Relaxed structures from a DFT study of Ag on Si's site in SiGe (F-43m); an ordered alloy

They can include metastable forms, forms that only their symmetry keeps from distorting, and reference structures, such as a clean host or a free molecule. Many lattices were held, and may come from another functional. Learned potentials proposed many of the starting structures, and made any amorphous part.

A supercell with the defect (1 Ag, 108 Ge and 107 Si atoms, charge -1), relaxed in HSE06:
216
Lattice="-0.0001 0 -16.6403 16.6402 0 0.0001 0 -16.6402 0" pbc="T T T"
Ge 11.088 -16.637 -16.638
Ge 11.094 -11.078 -16.637
Ge 8.316 -8.341 -16.638
Ge 11.085 -5.561 -16.638
Ge 8.32 -2.776 -16.638
Ge 13.848 -2.766 -16.62
Ge 2.859 -2.717 -16.554
Ge 16.508 -0.082 -16.571
Ge 5.54 -0.02 -16.636
Si 1.349 -15.328 -15.281
Si 6.929 -15.259 -15.263
Si 4.137 -12.52 -15.276
Si 9.705 -12.472 -15.256
Si 15.256 -12.499 -15.26
Si 1.387 -9.708 -15.265
Si 6.917 -9.722 -15.258
Si 12.495 -9.7 -15.257
Si 9.704 -6.951 -15.253
Si 4.159 -6.918 -15.254
Si 15.273 -6.902 -15.269
Si 12.466 -4.168 -15.251
Si 9.704 -1.387 -15.252
Si 12.471 -15.251 -15.247
Si 6.944 -4.166 -15.243
Si 1.43 -4.124 -15.246
Si 4.236 -1.416 -15.178
Si 15.166 -1.386 -15.163
Ge 0.006 -13.896 -13.879
Ge 5.538 -13.88 -13.876
Ge 11.086 -13.857 -13.867
Ge 2.767 -11.114 -13.887
Ge 8.313 -11.093 -13.868
Ge 13.878 -11.099 -13.877
Ge 0.006 -8.308 -13.884
Ge 5.536 -8.323 -13.877
Ge 11.101 -8.326 -13.867
Ge 8.325 -5.563 -13.865
Ge 13.869 -5.544 -13.868
Ge 11.083 -2.778 -13.861
Ge 16.638 -2.775 -13.863
Ge 2.778 -0.02 -13.873
Ge 8.318 0.001 -13.866
Ge 13.807 -16.633 -13.806
Ge 2.769 -5.547 -13.847
Ge 5.604 -2.783 -13.809
Si 4.15 -15.26 -12.485
Si 15.246 -15.251 -12.472
Si 9.703 -15.249 -12.482
Si 1.381 -12.489 -12.49
Si 6.926 -12.484 -12.487
Si 12.481 -12.475 -12.485
Si 4.155 -9.722 -12.497
Si 9.706 -9.708 -12.481
Si 15.258 -9.699 -12.496
Si 1.391 -6.946 -12.471
Si 6.93 -6.944 -12.484
Si 12.484 -6.935 -12.481
Si 4.17 -4.166 -12.47
Si 9.706 -4.17 -12.477
Si 15.258 -4.164 -12.475
Si 1.386 -1.389 -12.478
Si 6.968 -1.388 -12.446
Si 12.443 -1.391 -12.445
Ge 11.073 -16.633 -11.078
Ge 2.773 -13.864 -11.096
Ge 8.316 -13.863 -11.097
Ge 13.866 -13.851 -11.091
Ge 0 -11.086 -11.109
Ge 5.545 -11.093 -11.1
Ge 11.094 -11.092 -11.094
Ge 2.776 -8.341 -11.097
Ge 8.321 -8.322 -11.093
Ge 13.87 -8.323 -11.096
Ge 0.001 -5.56 -11.089
Ge 5.548 -5.563 -11.089
Ge 11.099 -5.55 -11.093
Ge 2.775 -2.776 -11.093
Ge 8.339 -2.782 -11.074
Ge 13.865 -2.776 -11.091
Ge 0 0.001 -11.092
Ge 5.547 0.001 -11.095
Si 1.386 -15.249 -9.709
Si 6.931 -15.249 -9.71
Si 12.477 -15.245 -9.711
Si 4.158 -12.472 -9.709
Si 9.706 -12.48 -9.708
Si 15.252 -12.461 -9.712
Si 1.384 -9.707 -9.705
Si 6.932 -9.708 -9.707
Si 12.481 -9.705 -9.706
Si 4.161 -6.951 -9.71
Si 9.708 -6.933 -9.706
Si 15.256 -6.942 -9.7
Si 1.388 -4.165 -9.708
Si 6.936 -4.17 -9.708
Si 12.482 -4.163 -9.704
Si 4.162 -1.387 -9.709
Si 9.708 -1.387 -9.705
Si 15.253 -1.386 -9.708
Ge 2.776 -16.637 -8.326
Ge 8.335 -16.633 -8.341
Ge 13.861 -16.633 -8.332
Ge 5.546 -13.858 -8.327
Ge 11.095 -13.861 -8.318
Ge -0.001 -13.849 -8.333
Ge 2.776 -11.079 -8.319
Ge 8.32 -11.093 -8.32
Ge 13.87 -11.081 -8.312
Ge 0.003 -8.323 -8.303
Ge 5.547 -8.326 -8.313
Ge 11.095 -8.318 -8.318
Ge 2.776 -5.561 -8.329
Ge 13.871 -5.551 -8.318
Ge 8.32 -5.55 -8.315
Ge 0.002 -2.774 -8.324
Ge 5.553 -2.778 -8.331
Ge 11.079 -2.777 -8.334
Si 15.252 -15.24 -6.951
Si 6.968 -1.391 -6.97
Si 12.449 -1.378 -6.964
Si 4.166 -15.251 -6.942
Si 9.702 -15.245 -6.937
Si 1.387 -12.468 -6.943
Si 6.929 -12.475 -6.932
Si 12.483 -12.475 -6.93
Si 4.156 -9.7 -6.918
Si 9.707 -9.705 -6.932
Si 15.26 -9.708 -6.914
Si 1.387 -6.924 -6.923
Si 6.932 -6.935 -6.929
Si 12.485 -6.935 -6.928
Si 4.162 -4.168 -6.948
Si 9.709 -4.163 -6.931
Si 15.252 -4.155 -6.934
Si 1.389 -1.384 -6.941
Ge 5.607 -16.634 -5.606
Ge 11.081 -16.633 -5.553
Ge 16.633 -16.628 -5.571
Ge 2.765 -13.866 -5.566
Ge 2.794 -2.766 -5.566
Ge 13.816 -2.768 -5.597
Ge 8.323 -13.852 -5.547
Ge 13.868 -13.866 -5.545
Ge 0.004 -11.105 -5.529
Ge 5.536 -11.099 -5.536
Ge 11.102 -11.081 -5.543
Ge 2.771 -8.307 -5.528
Ge 8.317 -8.323 -5.543
Ge 13.88 -8.307 -5.534
Ge 11.095 -5.551 -5.543
Ge 0.013 -5.516 -5.534
Ge 5.545 -5.544 -5.544
Ge 8.323 -2.776 -5.548
Si 1.412 -15.285 -4.174
Si 6.941 -15.252 -4.167
Si 12.462 -15.24 -4.162
Si 4.154 -12.499 -4.157
Si 9.701 -12.462 -4.162
Si 6.918 -9.699 -4.156
Si 12.499 -9.708 -4.154
Si 9.713 -6.943 -4.158
Si 6.938 -4.164 -4.155
Si 12.48 -4.155 -4.161
Si 4.251 -1.387 -4.248
Si 9.706 -1.386 -4.161
Si 15.17 -1.358 -4.243
Si 15.27 -12.509 -4.143
Si 1.388 -9.707 -4.149
Si 4.144 -6.902 -4.141
Si 15.266 -6.909 -4.148
Si 1.378 -4.091 -4.14
Ge 16.545 -2.666 -2.87
Ge 2.845 -0.079 -2.908
Ge 13.842 -16.628 -2.78
Ge 0.012 -13.92 -2.76
Ge 5.535 -13.896 -2.767
Ge 11.08 -13.849 -2.774
Ge 2.767 -11.112 -2.768
Ge 8.305 -11.085 -2.773
Ge 13.885 -11.104 -2.77
Ge 0.009 -8.305 -2.764
Ge 5.53 -8.308 -2.768
Ge 11.111 -8.322 -2.77
Ge 8.324 -5.56 -2.772
Ge 13.88 -5.516 -2.761
Ge 5.551 -2.776 -2.776
Ge 11.09 -2.774 -2.771
Ge 8.321 0.001 -2.773
Ge 2.769 -5.49 -2.749
Si 4.133 -15.327 -1.424
Si 15.239 -15.285 -1.361
Si 9.705 -15.249 -1.387
Si 1.385 -12.509 -1.388
Si 6.924 -12.489 -1.392
Si 12.47 -12.468 -1.386
Si 4.149 -9.708 -1.386
Si 9.708 -9.707 -1.389
Si 15.265 -9.707 -1.385
Si 1.39 -6.906 -1.384
Si 6.942 -6.946 -1.382
Si 12.491 -6.924 -1.387
Si 9.705 -4.165 -1.385
Si 15.275 -4.09 -1.396
Ag 1.402 -1.375 -1.382
Si 6.936 -1.389 -1.388
Si 12.473 -1.384 -1.385
Si 4.167 -4.124 -1.343
Ge 2.751 -13.935 -0.022
Ge 8.318 -13.864 0
Ge 13.847 -13.865 -0.008
Ge 0.005 -11.112 -0.006
Ge 5.527 -11.114 -0.006
Ge 2.771 -8.304 -0.002
Ge 13.886 -8.306 -0.002
Ge 0.025 -5.49 -0.005
Ge 5.566 -5.548 -0.004
